Calculated properties

Task: estimate the r2SCAN+rVV10 shifted to the HSE06 gap result for Cd2TeS [R3m, No. 160].
Answer: calculated onset energy in excess of the band gap Eg 0.05 eV, direct optical absorption onset E_onset at 10 μm⁻¹ 3.23 eV, direct contribution to the absorption coefficient at 589 nm 3.7 per μm and η_max of an ideal 0.5 μm thick solar cell (direct transitions only) 24.8 %

Task: estimate the r2SCAN+rVV10 shifted to the HSE06 gap result for Pb2BaTlCl8 [Pmmm, No. 47].
Answer: calculated onset energy in excess of the band gap Eg 0.08 eV, direct optical absorption onset E_onset at 10 μm⁻¹ 0.90 eV, direct contribution to the absorption coefficient at 589 nm 12 per μm and η_max of an ideal 0.5 μm thick solar cell (direct transitions only) 14.7 %

Q: What does r2SCAN shifted to the HSE06 gap give for Cu2SiSe2S [Cmc2_1, No. 36]?
A: The calculated onset energy in excess of the band gap Eg is 0.26 eV, the direct optical absorption onset E_onset at 10 μm⁻¹ is 2.60 eV, the direct contribution to the absorption coefficient at 589 nm is 0.22 per μm and the η_max of an ideal 0.5 μm thick solar cell (direct transitions only) is 16.8 %.

Task: estimate the r2SCAN shifted to the HSE06 gap result for SrBa2BN3 [P4/mmm, No. 123].
Answer: calculated onset energy in excess of the band gap Eg 0.14 eV, direct optical absorption onset E_onset at 10 μm⁻¹ 3.24 eV, direct contribution to the absorption coefficient at 589 nm 2.1 per μm and η_max of an ideal 0.5 μm thick solar cell (direct transitions only) 20.5 %

Task: estimate the r2SCAN shifted to the HSE06 gap result for Ru2CuSr6O12 [C2/m, No. 12].
Answer: calculated onset energy in excess of the band gap Eg 0.11 eV, direct optical absorption onset E_onset at 10 μm⁻¹ 3.25 eV, direct contribution to the absorption coefficient at 589 nm 0.00 per μm and η_max of an ideal 0.5 μm thick solar cell (direct transitions only) 7.9 %

Q: What does r2SCAN+U shifted to the HSE06 gap give for AlFeCu2O4 [P-3m1, No. 164]?
A: The calculated onset energy in excess of the band gap Eg is 0.16 eV, the direct optical absorption onset E_onset at 10 μm⁻¹ is 2.11 eV, the direct contribution to the absorption coefficient at 589 nm is 9.8 per μm and the η_max of an ideal 0.5 μm thick solar cell (direct transitions only) is 22.2 %.

Task: estimate the r2SCAN shifted to the HSE06 gap + spin-orbit coupling result for HgZnTe2 [R3m].
Answer: calculated onset energy in excess of the band gap Eg 0.00 eV, direct optical absorption onset E_onset at 10 μm⁻¹ 2.15 eV, direct contribution to the absorption coefficient at 589 nm 9.2 per μm and η_max of an ideal 0.5 μm thick solar cell (direct transitions only) 17.4 %

Task: estimate the r2SCAN+U shifted to the HSE06 gap result for Mn(PO4)(OH) [P-1].
Answer: calculated onset energy in excess of the band gap Eg 0.21 eV, direct optical absorption onset E_onset at 10 μm⁻¹ 3.41 eV, direct contribution to the absorption coefficient at 589 nm 0.00 per μm and η_max of an ideal 0.5 μm thick solar cell (direct transitions only) 6.0 %

Q: What does r2SCAN+U+rVV10 shifted to the HSE06 gap give for MnLiCsCl6 [P312, No. 149]?
A: The calculated onset energy in excess of the band gap Eg is 0.13 eV, the direct optical absorption onset E_onset at 10 μm⁻¹ is 2.55 eV, the direct contribution to the absorption coefficient at 589 nm is 0.00 per μm and the η_max of an ideal 0.5 μm thick solar cell (direct transitions only) is 13.4 %.

Task: estimate the r2SCAN+rVV10 shifted to the HSE06 gap result for YVS4 [P-1].
Answer: calculated onset energy in excess of the band gap Eg 0.22 eV, direct optical absorption onset E_onset at 10 μm⁻¹ 2.72 eV, direct contribution to the absorption coefficient at 589 nm 0.00 per μm and η_max of an ideal 0.5 μm thick solar cell (direct transitions only) 12.2 %

Task: estimate the r2SCAN+U shifted to the HSE06 gap result for CrBiO4 [Cmcm, No. 63].
Answer: calculated onset energy in excess of the band gap Eg 0.16 eV, direct optical absorption onset E_onset at 10 μm⁻¹ 3.77 eV, direct contribution to the absorption coefficient at 589 nm 0.00 per μm and η_max of an ideal 0.5 μm thick solar cell (direct transitions only) 11.5 %

Task: estimate the r2SCAN+rVV10 shifted to the HSE06 gap result for C15H13NO3 [P-1, No. 2].
Answer: calculated onset energy in excess of the band gap Eg 0.06 eV, direct optical absorption onset E_onset at 10 μm⁻¹ 3.08 eV, direct contribution to the absorption coefficient at 589 nm 0.00 per μm and η_max of an ideal 0.5 μm thick solar cell (direct transitions only) 9.1 %

Q: What does r2SCAN+rVV10 shifted to the HSE06 gap give for BaAs2 [P2_1/c, No. 14]?
A: The calculated onset energy in excess of the band gap Eg is 0.40 eV, the direct optical absorption onset E_onset at 10 μm⁻¹ is 1.72 eV, the direct contribution to the absorption coefficient at 589 nm is 19 per μm and the η_max of an ideal 0.5 μm thick solar cell (direct transitions only) is 22.6 %.

Task: estimate the r2SCAN shifted to the HSE06 gap result for Ce2HTe2F [P-6m2, No. 187].
Answer: calculated onset energy in excess of the band gap Eg 0.19 eV, direct optical absorption onset E_onset at 10 μm⁻¹ 2.40 eV, direct contribution to the absorption coefficient at 589 nm 0.00 per μm and η_max of an ideal 0.5 μm thick solar cell (direct transitions only) 12.5 %

Q: What does r2SCAN+rVV10 shifted to the HSE06 gap give for ThCeCa2P4 [P2/m, No. 10]?
A: The calculated onset energy in excess of the band gap Eg is 0.13 eV, the direct optical absorption onset E_onset at 10 μm⁻¹ is 1.28 eV, the direct contribution to the absorption coefficient at 589 nm is 33 per μm and the η_max of an ideal 0.5 μm thick solar cell (direct transitions only) is 28.0 %.

Q: What does r2SCAN+rVV10 shifted to the HSE06 gap give for AsP3 [Pm, No. 6]?
A: The calculated onset energy in excess of the band gap Eg is 0.11 eV, the direct optical absorption onset E_onset at 10 μm⁻¹ is 2.01 eV, the direct contribution to the absorption coefficient at 589 nm is 10 per μm and the η_max of an ideal 0.5 μm thick solar cell (direct transitions only) is 9.5 %.